First-principles data

optB88-vdW run on Cd₂Bi₂S₄IBr [Cm], +3.6% biaxial strain in the (001) plane finished: mean electron effective mass = 0.33 electron masses
SevenNet-l3i5 (machine-learned potential) run on ScYTa₂O₈ [C2] finished: volume = 12.0 Å³ per atom